Simulation summary

Q: What does HSE06 hybrid DFT give for the (001) surface of Cu2InAlTe4 [I-42m] (ending in half a plane of Cu over 2 Te, from the bulk band edges)?
A: The electron affinity is 3.81 eV.

Task: estimate the r2SCAN meta-GGA result for the (11-20) surface of Cu6Zn3As4S12 [R3] (ending in CuS over ZnS, from the bulk band edges).
Answer: electron affinity 3.85 eV

Task: estimate the r2SCAN meta-GGA result for a Bi2Cu2O2TeSe(1 0 1) slab [P4mm] (top layer Bi, then Cu, from the bulk band edges).
Answer: electron affinity 3.56 eV

Task: estimate the r2SCAN meta-GGA result for a β-Si3N4(0001) slab (top layer Si3N4, then Si3N4, from the bulk band edges).
Answer: electron affinity 1.15 eV
Experiment gives Si3N4 (amorphous) an electron affinity of 2 eV.

Q: What does HSE06 hybrid DFT give for an ordered GeTe0.75Se0.25(1 0 -1) slab [P2/c] (top layer Ge4Te3Se, then Ge4Te3Se, from the bulk band edges)?
A: The electron affinity is 3.63 eV.

Task: estimate the r2SCAN meta-GGA result for the (001) surface of SrSmCuS3 [Pnma] (ending in half a plane of Sr over S, from the bulk band edges) (remark: 4f levels left out).
Answer: electron affinity 1.06 eV

Task: estimate the HSE06 hybrid DFT result for a Sb2S3(0 1 0) slab [P-1] (top layer S, then S and Sb, from the bulk band edges).
Answer: electron affinity 4.18 eV

Q: What does HSE06 hybrid DFT give for a NiSi3P4(0 0 1) slab [I-42m] (top layer half a layer of NiSi, then 2 P, from the bulk band edges)?
A: The electron affinity is 3.90 eV.

Q: What does r2SCAN meta-GGA give for the (100) surface of Ba2CePtO6 [Fm-3m] (ending in O over 2 Ba, from the bulk band edges)?
A: The electron affinity is 1.64 eV.

Q: What does r2SCAN meta-GGA give for a ZrPtSn(1 1 1) slab [F-43m] (top layer Sn, then Pt, from the bulk band edges)?
A: The electron affinity is 3.54 eV.

Q: What does HSE06 hybrid DFT give for an In2F3(1 1 0) slab [C2/m] (top layer F, then In, from the bulk band edges)?
A: The electron affinity is 3.40 eV.

Q: What does HSE06 hybrid DFT give for an Y2TiVO6(1 1 1) slab [P2_1/c] (top layer 3 O, then O, from the bulk band edges)?
A: The electron affinity is 2.66 eV.

Task: estimate the r²SCAN+U result for a cubic perovskite RbMnCl3(2 1 0) slab (top layer half a layer of RbCl, then MnCl2, from the bulk band edges).
Answer: electron affinity 2.48 eV

Q: What does HSE06 hybrid DFT give for the (110) surface of Rb2HgO2 [I4/mmm] (ending in Rb2HgO2 over Rb2HgO2, from the bulk band edges)?
A: The electron affinity is 1.33 eV.

Q: What does r2SCAN meta-GGA give for an InSb(P2O7)2(1 0 0) slab [Pna2_1] (top layer O, then O, half a layer of O and O, from the bulk band edges)?
A: The electron affinity is 5.65 eV.

Q: What does HSE06 hybrid DFT give for a BaCoOS(0 1 0) slab [Cmcm] (top layer S, then Ba, from the bulk band edges)?
A: The electron affinity is 2.85 eV.